| compound | symmetry | case | theory | remark | result |
|---|---|---|---|---|---|
| B2 ScRu (110) | - | 13.6 Å thick layer | DFT (PBEsol) | - | E$_{vac}$ − E$_{F}$ 3.8 eV |
| HfWC | P3m1 | - | SevenNet-0 (machine-learned potential) | without LO-TO splitting | highest optical phonon frequency at Γ 528 cm^-1 |